Relaxed structures from a DFT study of the reaction N-H* + N-Ti(OiPr)3* → (N)2Ti(OiPr)2* + iPrOH (later ligand exchange; following N-H* + Ti(OiPr)4 → N-Ti(OiPr)3* + iPrOH; the grafted Ti is bonded to one NH of the surface) on β-Si3N4(0001) with 6.0 NH2 and 6.0 NH per nm²

They can include metastable forms, forms that only their symmetry keeps from distorting, and reference structures, such as a clean host or a free molecule. Many lattices were held, and may come from another functional. Learned potentials proposed many of the starting structures, and made any amorphous part.

A slab (9 C, 65 H, 69 N, 3 O, 45 Si and 1 Ti atoms), relaxed in r2SCAN+rVV10 with the first 60 atoms held:
192
Lattice="13.1581 0 0 -6.5791 11.3953 0 0 0 27.5" pbc="T T F"
H 10.907 0.976 6
H 6.859 1.361 6
H 1.971 1.461 6
H 4.328 4.775 6
H 0.28 5.159 6
H 8.55 5.26 6
H -2.251 8.573 6
H 6.859 8.958 6
H 1.971 9.058 6
H 4.546 1.866 6.36
H -0.657 2.727 6.36
H 9.269 3.005 6.359
H -2.033 5.664 6.36
H 5.922 6.525 6.36
H 2.689 6.803 6.359
H 4.546 9.463 6.36
H -0.657 10.323 6.36
H -3.89 10.602 6.359
N 8.772 0 7.197
Si 10.487 0.212 7.197
Si 7.731 1.379 7.197
Si 1.52 2.207 7.197
N -0.203 2.392 7.197
N 4.609 2.426 7.197
N 8.752 2.779 7.197
N 2.193 3.798 7.197
Si 3.908 4.011 7.197
Si 1.152 5.177 7.197
Si 8.099 6.006 7.197
N -1.97 6.225 7.197
N 6.376 6.191 7.197
N 2.173 6.577 7.197
N -4.386 7.597 7.197
Si -2.672 7.809 7.197
Si 7.731 8.975 7.197
Si 1.52 9.804 7.197
N -0.203 9.989 7.197
N 4.609 10.023 7.197
N -4.406 10.375 7.197
N 4.386 0 8.649
N 10.985 1.02 8.649
N 1.97 1.372 8.649
N 6.783 1.406 8.649
Si 5.059 1.591 8.649
Si -1.152 2.42 8.649
Si 9.251 3.586 8.649
N -2.193 3.799 8.649
N 4.406 4.818 8.649
N 0.203 5.205 8.649
N 8.549 5.171 8.649
Si -1.52 5.389 8.649
Si 5.427 6.218 8.649
Si 2.672 7.384 8.649
N 4.386 7.597 8.649
N -2.173 8.617 8.649
N 1.97 8.969 8.649
N 6.782 9.003 8.649
Si 5.059 9.188 8.649
Si -1.152 10.017 8.649
Si -3.908 11.183 8.649
Si 10.492 0.201 10.101
Si 7.739 1.39 10.102
Si 1.506 2.207 10.102
N -0.218 2.392 10.092
N 4.618 2.413 10.095
N 8.76 2.792 10.094
N 2.193 3.799 10.134
Si 3.914 3.998 10.101
Si 1.16 5.189 10.1
Si 8.086 6.006 10.102
N -1.962 6.212 10.093
N 6.36 6.19 10.094
N 2.183 6.59 10.095
N -4.386 7.597 10.132
Si -2.665 7.797 10.101
Si 7.738 8.987 10.102
Si 1.505 9.804 10.102
N -0.219 9.988 10.093
N 4.617 10.01 10.095
N -4.4 10.39 10.095
N 2.193 11.394 10.132
N 4.385 0.001 11.646
N 10.991 1.004 11.551
N 1.952 1.375 11.556
N 6.797 1.419 11.555
Si 5.079 1.586 11.557
Si -1.163 2.409 11.552
Si 9.245 3.599 11.557
N -2.193 3.798 11.645
N 4.41 4.803 11.556
N 0.216 5.224 11.554
N 8.532 5.174 11.555
Si -1.505 5.385 11.554
Si 5.418 6.207 11.555
Si 2.668 7.401 11.555
N -2.168 8.6 11.554
N 1.947 8.97 11.556
N 6.793 9.017 11.555
Si 5.073 9.187 11.557
Si -1.164 10.007 11.553
Si -3.912 11.198 11.556
N 4.387 7.597 11.652
N -0.152 2.431 12.93
N 4.568 2.453 12.938
N 8.75 2.728 12.939
N -2.02 6.249 12.935
N 6.422 6.217 12.938
N 2.189 6.514 12.944
N -0.161 10.026 12.933
N 4.56 10.057 12.936
N -4.405 10.321 12.94
Si 10.476 0.239 13.02
Si 7.72 1.367 13.026
Si 1.539 2.208 13.018
Si 3.901 4.021 13.016
Si 1.144 5.155 13.015
Si 8.118 6.006 13.018
Si -2.682 7.822 13.015
Si 7.721 8.959 13.017
Si 1.532 9.814 13.019
N 8.772 0.002 13.182
N 2.196 3.798 13.187
N -4.387 7.597 13.181
H 4.17 1.82 13.632
H 9.507 2.667 13.624
H -0.491 3.119 13.605
H -2.446 5.616 13.613
H 2.981 6.407 13.583
H 6.093 6.911 13.611
H -3.64 10.264 13.614
H -0.496 10.712 13.612
H 4.195 9.431 13.651
H 1.851 7.944 14.308
N 10.913 1.165 14.408
N 6.73 1.282 14.43
N 2.096 1.372 14.426
N 4.34 4.933 14.424
N 0.131 5.085 14.41
N 8.683 5.176 14.424
N -2.234 8.724 14.417
N 6.717 8.874 14.421
N 1.996 8.952 14.438
H 1.795 0.412 14.535
H 11.898 1.389 14.477
H 5.324 5.144 14.534
H -0.543 5.826 14.546
H -1.252 8.934 14.545
H 6.096 2.04 14.633
H 8.389 4.218 14.557
H 6.024 9.596 14.573
H 10.598 0.723 15.265
H 7.195 0.913 15.253
H 1.992 1.892 15.288
H 3.945 4.569 15.282
H 0.595 4.832 15.271
H 8.626 5.709 15.282
H -2.665 8.417 15.279
H 7.211 8.652 15.275
H 2.186 6.29 16.106
H -1.359 10.88 16.091
H 6.424 11.229 16.116
Ti 2.322 9.511 16.214
O 4.058 10.087 16.371
O 1.203 10.848 16.741
H -1.065 9.455 17.113
C -1.152 10.548 17.111
C 6.022 11.234 17.132
H -0.023 6.451 17.226
C 2.127 6.608 17.16
O 2.09 8.026 17.183
H 5.646 9.121 17.213
H 12.069 0.783 17.286
H 4.268 6.539 17.413
C 5.081 10.059 17.35
H 6.619 0.863 17.62
C 0.139 11.161 17.625
H 0.826 4.982 17.749
H -1.997 10.829 17.748
C 0.845 6.077 17.774
H -6.301 11.188 17.837
H 3.434 5.039 17.869
C 3.372 6.132 17.888
H 0.766 6.398 18.816
C 4.487 10.072 18.752
H 3.347 6.457 18.932
H 3.8 9.233 18.89
H 3.936 11.005 18.91
C 0.477 10.702 19.034
H 0.605 9.615 19.051
H 1.405 11.165 19.379
H 5.274 10.003 19.508
H -0.323 10.969 19.73

A slab (9 C, 65 H, 69 N, 3 O, 45 Si and 1 Ti atoms), relaxed in r2SCAN+rVV10 with the first 60 atoms held:
192
Lattice="13.1581 0 0 -6.5791 11.3953 0 0 0 27.5" pbc="T T F"
H 10.907 0.976 6
H 6.859 1.361 6
H 1.971 1.461 6
H 4.328 4.775 6
H 0.28 5.159 6
H 8.55 5.26 6
H -2.251 8.573 6
H 6.859 8.958 6
H 1.971 9.058 6
H 4.546 1.866 6.36
H -0.657 2.727 6.36
H 9.269 3.005 6.359
H -2.033 5.664 6.36
H 5.922 6.525 6.36
H 2.689 6.803 6.359
H 4.546 9.463 6.36
H -0.657 10.323 6.36
H -3.89 10.602 6.359
N 8.772 0 7.197
Si 10.487 0.212 7.197
Si 7.731 1.379 7.197
Si 1.52 2.207 7.197
N -0.203 2.392 7.197
N 4.609 2.426 7.197
N 8.752 2.779 7.197
N 2.193 3.798 7.197
Si 3.908 4.011 7.197
Si 1.152 5.177 7.197
Si 8.099 6.006 7.197
N -1.97 6.225 7.197
N 6.376 6.191 7.197
N 2.173 6.577 7.197
N -4.386 7.597 7.197
Si -2.672 7.809 7.197
Si 7.731 8.975 7.197
Si 1.52 9.804 7.197
N -0.203 9.989 7.197
N 4.609 10.023 7.197
N -4.406 10.375 7.197
N 4.386 0 8.649
N 10.985 1.02 8.649
N 1.97 1.372 8.649
N 6.783 1.406 8.649
Si 5.059 1.591 8.649
Si -1.152 2.42 8.649
Si 9.251 3.586 8.649
N -2.193 3.799 8.649
N 4.406 4.818 8.649
N 0.203 5.205 8.649
N 8.549 5.171 8.649
Si -1.52 5.389 8.649
Si 5.427 6.218 8.649
Si 2.672 7.384 8.649
N 4.386 7.597 8.649
N -2.173 8.617 8.649
N 1.97 8.969 8.649
N 6.782 9.003 8.649
Si 5.059 9.188 8.649
Si -1.152 10.017 8.649
Si -3.908 11.183 8.649
Si 10.493 0.2 10.101
Si 7.739 1.39 10.101
Si 1.506 2.208 10.101
N -0.219 2.392 10.093
N 4.617 2.413 10.093
N 8.761 2.792 10.093
N 2.192 3.799 10.133
Si 3.914 3.998 10.1
Si 1.159 5.19 10.101
Si 8.086 6.006 10.101
N -1.961 6.212 10.094
N 6.361 6.19 10.093
N 2.183 6.591 10.096
N -4.386 7.597 10.132
Si -2.665 7.797 10.101
Si 7.738 8.987 10.103
Si 1.505 9.803 10.103
N -0.22 9.987 10.093
N 4.617 10.009 10.095
N -4.4 10.39 10.094
N 2.193 11.393 10.132
N 4.383 0 11.643
N 10.989 1.003 11.552
N 1.951 1.377 11.556
N 6.796 1.419 11.551
Si 5.078 1.584 11.553
Si -1.163 2.408 11.554
Si 9.247 3.6 11.556
N -2.192 3.799 11.645
N 4.412 4.802 11.554
N 0.217 5.227 11.556
N 8.532 5.174 11.554
Si -1.505 5.386 11.555
Si 5.419 6.207 11.554
Si 2.67 7.402 11.556
N 4.388 7.597 11.65
N -2.169 8.6 11.555
N 1.946 8.969 11.56
N 6.794 9.017 11.557
Si 5.075 9.186 11.558
Si -1.166 10.007 11.553
Si -3.914 11.199 11.556
N -0.153 2.429 12.932
N 4.562 2.447 12.932
N 8.753 2.725 12.937
N -2.022 6.25 12.936
N 6.423 6.22 12.936
N 2.194 6.515 12.948
N -0.165 10.029 12.933
N 4.56 10.055 12.935
N -4.41 10.326 12.941
Si 10.475 0.235 13.02
Si 7.718 1.368 13.021
Si 1.539 2.209 13.018
Si 3.903 4.017 13.012
Si 1.147 5.157 13.016
Si 8.118 6.008 13.016
Si -2.685 7.824 13.016
Si 7.718 8.963 13.023
Si 1.527 9.815 13.021
N 8.77 0.001 13.184
N 2.198 3.799 13.182
N 8.769 7.6 13.183
H 4.167 1.814 13.626
H 9.511 2.664 13.62
H -0.494 3.109 13.613
H -2.456 5.616 13.61
H 2.986 6.406 13.587
H 6.09 6.913 13.609
H -3.651 10.279 13.623
H -0.499 10.718 13.609
H 4.229 9.429 13.665
H 1.843 7.944 14.317
N 10.916 1.152 14.413
N 6.722 1.291 14.419
N 2.094 1.378 14.43
N 4.359 4.916 14.42
N 0.135 5.089 14.414
N 8.685 5.174 14.418
N -2.233 8.724 14.42
N 6.722 8.874 14.43
H 11.905 1.36 14.492
H 8.397 4.213 14.543
H 5.345 5.133 14.505
H -0.552 5.822 14.527
H -1.25 8.931 14.544
N 1.974 8.954 14.451
H 1.774 0.427 14.558
H 6.092 2.056 14.612
H 6.051 9.6 14.642
H 7.197 0.938 15.244
H 10.58 0.724 15.268
H 2.011 1.915 15.284
H 4.001 4.517 15.28
H 0.623 4.889 15.276
H 8.63 5.699 15.281
H -2.662 8.414 15.282
H 7.191 8.553 15.266
H -1.338 10.79 16.138
Ti 2.262 9.541 16.221
H 2.629 5.895 16.262
O 4.025 10.026 16.445
O 1.251 10.986 16.683
H 0.402 6.853 16.752
H 11.966 0.833 17.216
H 6.583 9.992 17.171
C -1.067 10.568 17.173
C 2.215 5.824 17.271
O 1.852 8.181 17.313
H -0.9 9.488 17.267
H 6.59 1.004 17.449
H 1.748 4.842 17.4
C 1.206 6.935 17.501
C 0.192 11.319 17.568
H 10.273 0.91 17.744
H 5.753 8.532 17.749
C 4.539 10.316 17.742
H -1.907 10.845 17.817
C 11.237 0.425 17.923
C 5.872 9.607 17.908
H 3.036 5.913 17.988
H 3.838 9.925 18.503
H 11.566 0.669 18.938
C 0.598 6.89 18.892
H 6.283 9.774 18.908
H -0.124 7.699 19.026
C 0.612 11.05 19.005
H 0.083 5.939 19.051
H 0.822 9.985 19.138
H 8.095 0.219 19.251
H 1.381 6.995 19.648
H -0.179 11.341 19.702

A slab (9 C, 65 H, 69 N, 3 O, 45 Si and 1 Ti atoms), relaxed in r2SCAN+rVV10 with the first 60 atoms held:
192
Lattice="13.1581 0 0 -6.5791 11.3953 0 0 0 27.5" pbc="T T F"
H 10.907 0.976 6
H 6.859 1.361 6
H 1.971 1.461 6
H 4.328 4.775 6
H 0.28 5.159 6
H 8.55 5.26 6
H -2.251 8.573 6
H 6.859 8.958 6
H 1.971 9.058 6
H 4.546 1.866 6.36
H -0.657 2.727 6.36
H 9.268 3.005 6.359
H -2.033 5.664 6.36
H 5.922 6.525 6.36
H 2.69 6.803 6.359
H 4.546 9.463 6.36
H -0.657 10.323 6.36
H -3.89 10.602 6.359
N 8.772 0 7.197
Si 10.487 0.212 7.197
Si 7.731 1.378 7.197
Si 1.52 2.207 7.197
N -0.203 2.392 7.197
N 4.609 2.426 7.197
N 8.752 2.779 7.197
N 2.193 3.798 7.197
Si 3.908 4.011 7.197
Si 1.152 5.177 7.197
Si 8.099 6.006 7.197
N -1.97 6.225 7.197
N 6.376 6.19 7.197
N 2.173 6.577 7.197
N -4.386 7.597 7.197
Si -2.672 7.809 7.197
Si 7.731 8.975 7.197
Si 1.52 9.804 7.197
N -0.203 9.989 7.197
N 4.609 10.023 7.197
N -4.406 10.375 7.197
N 4.386 0 8.649
N 10.985 1.02 8.649
N 1.97 1.372 8.649
N 6.782 1.406 8.649
Si 5.059 1.591 8.649
Si -1.152 2.42 8.649
Si 9.251 3.586 8.649
N -2.193 3.798 8.649
N 4.406 4.818 8.649
N 0.203 5.205 8.649
N 8.549 5.171 8.649
Si -1.52 5.39 8.649
Si 5.427 6.218 8.649
Si 2.672 7.384 8.649
N 4.386 7.597 8.649
N -2.173 8.617 8.649
N 1.97 8.969 8.649
N 6.782 9.003 8.649
Si 5.059 9.188 8.649
Si -1.152 10.017 8.649
Si -3.908 11.183 8.649
Si 10.493 0.2 10.101
Si 7.739 1.39 10.101
Si 1.505 2.207 10.102
N -0.219 2.391 10.094
N 4.616 2.413 10.093
N 8.761 2.791 10.093
N 2.193 3.798 10.135
Si 3.914 3.998 10.101
Si 1.159 5.19 10.102
Si 8.086 6.006 10.102
N -1.961 6.212 10.094
N 6.36 6.191 10.094
N 2.183 6.591 10.096
N -4.387 7.598 10.133
Si -2.665 7.797 10.101
Si 7.737 8.988 10.101
Si 1.506 9.804 10.104
N -0.219 9.988 10.093
N 4.616 10.009 10.096
N -4.4 10.39 10.094
N 2.193 11.394 10.132
N 4.384 0 11.642
N 10.991 1.001 11.554
N 1.95 1.375 11.557
N 6.796 1.422 11.552
Si 5.078 1.585 11.553
Si -1.163 2.407 11.555
Si 9.246 3.6 11.556
N -2.192 3.798 11.645
N 4.411 4.802 11.555
N 0.218 5.224 11.558
N 8.533 5.174 11.554
Si -1.504 5.384 11.555
Si 5.417 6.208 11.555
Si 2.667 7.402 11.557
N -2.166 8.599 11.554
N 1.945 8.971 11.561
N 6.793 9.02 11.556
Si 5.071 9.187 11.559
Si -1.164 10.007 11.552
Si -3.912 11.199 11.555
N 4.386 7.598 11.652
N -0.154 2.429 12.933
N 4.557 2.448 12.931
N 8.752 2.728 12.936
N -2.019 6.247 12.937
N 6.424 6.223 12.935
N 2.191 6.513 12.945
N -0.165 10.03 12.935
N 4.55 10.053 12.943
N -4.4 10.319 12.939
Si 10.469 0.239 13.022
Si 7.718 1.369 13.023
Si 1.538 2.209 13.019
Si 3.901 4.019 13.015
Si 1.146 5.157 13.02
Si 8.118 6.005 13.017
Si -2.68 7.821 13.013
Si 7.728 8.957 13.013
Si 1.527 9.811 13.028
N 8.766 0.002 13.184
N 2.196 3.798 13.189
N -4.384 7.596 13.181
H 4.161 1.814 13.625
H 9.512 2.665 13.618
H -0.494 3.113 13.611
H -2.447 5.614 13.614
H 2.975 6.421 13.596
H 6.092 6.911 13.613
H 4.144 9.421 13.633
H -3.637 10.267 13.615
H -0.498 10.724 13.606
H 1.816 7.948 14.341
N 10.903 1.165 14.409
N 6.717 1.304 14.417
N 2.091 1.37 14.43
N 4.362 4.919 14.419
N 0.136 5.091 14.42
N 8.679 5.174 14.424
N -2.228 8.722 14.418
N 6.715 8.885 14.413
H 1.777 0.415 14.541
H 11.884 1.387 14.516
H 8.387 4.214 14.548
H 5.348 5.133 14.508
H -1.24 8.925 14.521
N 1.977 8.953 14.455
H 6.034 9.626 14.517
H 6.075 2.061 14.594
H -0.538 5.834 14.55
H 10.509 0.78 15.261
H 7.149 0.936 15.257
H 1.987 1.896 15.289
H 3.988 4.548 15.283
H 0.611 4.857 15.281
H 8.6 5.702 15.283
H -2.624 8.368 15.28
H 7.206 8.709 15.28
H -1.24 10.802 15.992
Ti 2.081 9.553 16.259
H 5.595 10.793 16.255
H 2.414 5.677 16.361
O 3.609 10.497 16.552
O 0.691 10.661 16.637
H 5.205 8.385 16.776
C -0.692 10.693 16.941
H -0.873 8.538 16.988
C 4.918 10.505 17.076
O 1.98 8.079 17.241
H 5.924 1.428 17.304
C 2.57 5.782 17.437
H 3.628 6.007 17.604
C 5.307 9.124 17.576
C -1.116 9.4 17.618
C 5.606 0.513 17.81
H 11.28 1.141 17.774
H 0.645 6.659 17.813
H -2.194 9.398 17.807
H 2.329 4.836 17.932
H 6.343 9.118 17.928
H 4.536 0.591 18.024
C 1.706 6.909 17.975
C 11.586 0.167 18.164
H 4.657 8.829 18.405
H 12.609 0.247 18.543
H -0.594 9.284 18.573
H 6.15 0.435 18.755
H 4.345 11.302 18.996
C 1.934 7.168 19.454
H 2.986 7.405 19.636
H 1.325 8.008 19.794
H 1.669 6.285 20.042

A slab (9 C, 65 H, 69 N, 3 O, 45 Si and 1 Ti atoms), relaxed in r2SCAN+rVV10 with the first 60 atoms held:
192
Lattice="13.1581 0 0 -6.5791 11.3953 0 0 0 27.5" pbc="T T F"
H 10.907 0.976 6
H 6.859 1.361 6
H 1.971 1.461 6
H 4.328 4.775 6
H 0.28 5.159 6
H 8.55 5.26 6
H -2.251 8.573 6
H 6.859 8.958 6
H 1.971 9.058 6
H 4.546 1.866 6.36
H -0.657 2.727 6.36
H 9.269 3.005 6.359
H -2.033 5.664 6.36
H 5.922 6.525 6.36
H 2.689 6.803 6.359
H 4.546 9.463 6.36
H -0.657 10.323 6.36
H -3.89 10.602 6.359
N 8.772 0 7.197
Si 10.487 0.212 7.197
Si 7.731 1.379 7.197
Si 1.52 2.207 7.197
N -0.203 2.392 7.197
N 4.609 2.426 7.197
N 8.752 2.779 7.197
N 2.193 3.798 7.197
Si 3.908 4.011 7.197
Si 1.152 5.177 7.197
Si 8.099 6.006 7.197
N -1.97 6.225 7.197
N 6.376 6.191 7.197
N 2.173 6.577 7.197
N -4.386 7.597 7.197
Si -2.672 7.809 7.197
Si 7.731 8.975 7.197
Si 1.52 9.804 7.197
N -0.203 9.989 7.197
N 4.609 10.023 7.197
N -4.406 10.375 7.197
N 4.386 0 8.649
N 10.985 1.02 8.649
N 1.97 1.372 8.649
N 6.783 1.406 8.649
Si 5.059 1.591 8.649
Si -1.152 2.42 8.649
Si 9.251 3.586 8.649
N -2.193 3.799 8.649
N 4.406 4.818 8.649
N 0.203 5.205 8.649
N 8.549 5.171 8.649
Si -1.52 5.389 8.649
Si 5.427 6.218 8.649
Si 2.672 7.384 8.649
N 4.386 7.597 8.649
N -2.173 8.617 8.649
N 1.97 8.969 8.649
N 6.782 9.003 8.649
Si 5.059 9.188 8.649
Si -1.152 10.017 8.649
Si -3.908 11.183 8.649
Si 10.492 0.2 10.1
Si 7.739 1.389 10.1
Si 1.505 2.209 10.101
N -0.219 2.394 10.094
N 4.615 2.413 10.094
N 8.761 2.792 10.095
N 2.192 3.8 10.132
Si 3.913 3.998 10.1
Si 1.158 5.19 10.103
Si 8.086 6.006 10.102
N -1.961 6.211 10.095
N 6.361 6.189 10.094
N 2.183 6.591 10.096
N -4.385 7.596 10.13
Si -2.665 7.796 10.1
Si 7.739 8.987 10.1
Si 1.506 9.804 10.102
N -0.219 9.988 10.092
N 4.616 10.009 10.095
N -4.4 10.39 10.093
N 2.193 11.393 10.126
N 4.383 0.001 11.642
N 10.992 1.002 11.55
N 1.952 1.379 11.556
N 6.795 1.421 11.551
Si 5.077 1.586 11.554
Si -1.163 2.408 11.556
Si 9.245 3.6 11.559
N 4.411 4.8 11.554
N 0.217 5.225 11.56
N 8.532 5.175 11.556
Si -1.505 5.386 11.559
Si 5.418 6.204 11.554
Si 2.669 7.401 11.556
N -2.169 8.6 11.552
N 1.948 8.97 11.56
N 6.795 9.014 11.553
Si 5.076 9.183 11.553
Si -1.166 10.007 11.551
Si -3.913 11.201 11.554
N -2.194 3.798 11.65
N 4.388 7.595 11.65
N -0.157 2.419 12.936
N 4.57 2.449 12.939
N 8.743 2.731 12.943
N 6.422 6.217 12.937
N -2.018 6.253 12.94
N 2.192 6.52 12.949
N -0.164 10.026 12.93
N 4.568 10.052 12.933
N -4.407 10.326 12.936
Si 10.478 0.231 13.014
Si 7.719 1.363 13.017
Si 1.536 2.209 13.019
Si 3.902 4.016 13.013
Si 1.147 5.16 13.022
Si 8.117 6.007 13.018
Si -2.685 7.827 13.013
Si 7.724 8.963 13.014
Si 1.529 9.821 13.019
N 8.775 0.005 13.149
N 2.196 3.799 13.182
N 8.77 7.598 13.178
H 4.16 1.815 13.626
H 9.502 2.676 13.625
H -0.509 3.075 13.633
H -2.444 5.62 13.619
H 2.984 6.412 13.589
H 6.087 6.906 13.612
H 4.219 9.419 13.65
H -3.645 10.272 13.615
H -0.496 10.716 13.607
H 1.854 7.974 14.338
N 10.902 1.117 14.429
N 6.736 1.244 14.427
N 2.099 1.378 14.426
N 4.346 4.927 14.416
N 0.146 5.101 14.43
N 8.676 5.179 14.43
N -2.248 8.745 14.408
N 6.731 8.885 14.427
H 1.793 0.422 14.549
H 5.333 5.117 14.538
H -0.532 5.842 14.548
H -1.27 8.976 14.526
N 1.97 8.988 14.467
H 11.882 1.287 14.605
H 6.085 1.988 14.634
H 8.372 4.224 14.566
H 6.085 9.64 14.615
H 7.251 0.933 15.244
H 10.408 0.793 15.255
H 2.019 1.907 15.285
H 3.927 4.588 15.273
H 0.639 4.905 15.292
H 8.619 5.716 15.285
H -2.668 8.437 15.274
H 7.236 8.622 15.263
H 5.051 7.367 15.847
H -0.315 7.702 16.236
Ti 2.352 9.511 16.244
O 2.307 11.319 16.537
H 9.535 2.509 16.564
H 2.959 6.363 16.675
O 3.97 8.854 16.724
C 4.69 7.643 16.848
H 7.795 2.345 16.859
H -1.237 9.887 16.969
C 8.784 2.199 17.299
C -0.13 8.051 17.265
O 1.122 8.708 17.287
C 3.782 6.543 17.373
H 6.464 8.736 17.411
H 4.341 5.61 17.498
C 9 0.747 17.697
H 11.156 0.824 17.661
H -2.196 8.562 17.662
C -1.212 9.041 17.662
H 6.528 6.999 17.792
C 5.881 7.881 17.762
H 0.723 6.169 17.894
H 8.869 2.846 18.176
H -1.026 6.3 18.162
C -0.08 6.848 18.192
H 3.357 6.83 18.339
H 8.208 0.446 18.401
C 10.356 0.537 18.351
H 3.923 10.883 18.619
H -1.015 9.42 18.669
H 5.543 8.098 18.779
H 0.108 7.171 19.22
H 10.444 1.145 19.256

A slab (9 C, 65 H, 69 N, 3 O, 45 Si and 1 Ti atoms), relaxed in r2SCAN+rVV10 with the first 60 atoms held:
192
Lattice="13.1581 0 0 -6.5791 11.3953 0 0 0 27.5" pbc="T T F"
H 10.907 0.976 6
H 6.859 1.361 6
H 1.971 1.461 6
H 4.328 4.775 6
H 0.28 5.159 6
H 8.55 5.26 6
H -2.251 8.573 6
H 6.859 8.958 6
H 1.971 9.058 6
H 4.546 1.866 6.36
H -0.657 2.727 6.36
H 9.269 3.005 6.359
H -2.033 5.664 6.36
H 5.922 6.525 6.36
H 2.689 6.803 6.359
H 4.546 9.463 6.36
H -0.657 10.323 6.36
H -3.89 10.602 6.359
N 8.772 0 7.197
Si 10.487 0.212 7.197
Si 7.731 1.379 7.197
Si 1.52 2.207 7.197
N -0.203 2.392 7.197
N 4.609 2.426 7.197
N 8.752 2.779 7.197
N 2.193 3.798 7.197
Si 3.908 4.011 7.197
Si 1.152 5.177 7.197
Si 8.099 6.006 7.197
N -1.97 6.225 7.197
N 6.376 6.191 7.197
N 2.173 6.577 7.197
N -4.386 7.597 7.197
Si -2.672 7.809 7.197
Si 7.731 8.975 7.197
Si 1.52 9.804 7.197
N -0.203 9.989 7.197
N 4.609 10.023 7.197
N -4.406 10.375 7.197
N 4.386 0 8.649
N 10.985 1.02 8.649
N 1.97 1.372 8.649
N 6.783 1.406 8.649
Si 5.059 1.591 8.649
Si -1.152 2.42 8.649
Si 9.251 3.586 8.649
N -2.193 3.799 8.649
N 4.406 4.818 8.649
N 0.203 5.205 8.649
N 8.549 5.171 8.649
Si -1.52 5.389 8.649
Si 5.427 6.218 8.649
Si 2.672 7.384 8.649
N 4.386 7.597 8.649
N -2.173 8.617 8.649
N 1.97 8.969 8.649
N 6.782 9.003 8.649
Si 5.059 9.188 8.649
Si -1.152 10.017 8.649
Si -3.908 11.183 8.649
Si 10.492 0.201 10.101
Si 7.739 1.39 10.101
Si 1.505 2.208 10.102
N -0.219 2.393 10.095
N 4.615 2.413 10.093
N 8.761 2.792 10.094
N 2.192 3.799 10.131
Si 3.913 3.998 10.1
Si 1.159 5.19 10.102
Si 8.086 6.007 10.101
N -1.962 6.211 10.094
N 6.36 6.19 10.094
N 2.183 6.591 10.096
N -4.385 7.597 10.13
Si -2.664 7.797 10.102
Si 7.739 8.987 10.101
Si 1.505 9.804 10.102
N -0.219 9.987 10.093
N 4.617 10.01 10.095
N -4.4 10.39 10.094
N 2.192 11.394 10.128
N 6.794 1.422 11.55
N 4.385 0 11.642
N 10.988 1.003 11.552
N 1.952 1.377 11.555
Si 5.077 1.585 11.552
Si -1.164 2.406 11.557
Si 9.245 3.601 11.556
N -2.193 3.797 11.648
N 4.41 4.801 11.554
N 0.216 5.224 11.557
N 8.533 5.176 11.555
Si -1.506 5.385 11.557
Si 5.417 6.206 11.555
Si 2.669 7.401 11.557
N -2.167 8.599 11.555
N 1.95 8.971 11.558
N 6.796 9.015 11.555
Si 5.077 9.186 11.556
Si -1.164 10.006 11.553
Si -3.912 11.2 11.555
N 4.388 7.598 11.653
N -0.159 2.41 12.938
N 4.564 2.448 12.934
N 8.744 2.734 12.939
N -2.022 6.249 12.939
N 6.422 6.219 12.937
N -0.161 10.023 12.934
N 4.573 10.061 12.936
N -4.405 10.325 12.937
Si 10.475 0.236 13.02
Si 7.715 1.369 13.02
Si 1.535 2.206 13.019
Si 3.898 4.015 13.011
Si 1.144 5.157 13.018
Si 8.117 6.008 13.017
N 2.189 6.519 12.951
Si -2.682 7.825 13.018
Si 7.724 8.964 13.017
Si 1.533 9.821 13.016
N 8.771 0.008 13.159
N 2.193 3.797 13.179
N -4.387 7.598 13.18
H 4.16 1.814 13.624
H 9.503 2.68 13.621
H -0.509 3.068 13.635
H -2.452 5.616 13.615
H 2.984 6.4 13.585
H 6.09 6.914 13.608
H -3.649 10.28 13.622
H -0.494 10.714 13.611
H 4.237 9.43 13.66
H 1.917 7.973 14.33
N 10.885 1.128 14.435
N 6.726 1.271 14.422
N 2.102 1.379 14.427
N 4.34 4.925 14.414
N 0.136 5.087 14.42
N 8.674 5.178 14.428
N -2.237 8.728 14.423
N 6.732 8.882 14.43
H 5.324 5.127 14.532
H -0.552 5.82 14.528
H -1.257 8.953 14.538
N 2.002 8.989 14.455
H 1.785 0.428 14.566
H 11.858 1.3 14.641
H 6.07 2.015 14.61
H 8.365 4.223 14.555
H 6.078 9.628 14.627
H 10.351 0.878 15.26
H 7.223 0.958 15.251
H 2.041 1.918 15.281
H 3.923 4.598 15.276
H 0.63 4.906 15.284
H 8.594 5.712 15.284
H -2.647 8.398 15.286
H 7.239 8.615 15.264
H 5.214 7.102 15.897
H 0.117 7.482 16.086
Ti 2.394 9.604 16.199
O 2.006 11.371 16.519
O 4.13 9.351 16.664
C 4.999 7.137 16.966
H 4.009 6.698 17.134
C 0.307 7.65 17.158
H 7.301 2.198 17.298
H 9.852 2.216 17.278
H 1.642 5.963 17.313
O 1.361 8.593 17.276
H 6.018 8.996 17.307
H -1.217 9.17 17.318
H 5.74 6.534 17.501
C 5.009 8.576 17.451
H -0.05 5.589 17.703
H -1.78 7.528 17.701
C 8.592 0.554 17.825
H 6.441 0.745 17.846
H 10.738 0.775 17.819
C 0.738 6.342 17.797
C -0.943 8.227 17.799
C 7.323 1.368 18.012
C 9.85 1.388 17.995
H 2.02 11.135 18.57
H 0.954 6.492 18.859
H -0.77 8.416 18.862
C 4.631 8.697 18.919
H 7.275 1.781 19.023
H 9.907 1.802 19.005
H 3.621 8.306 19.074
H 4.652 9.742 19.237
H 5.325 8.13 19.547
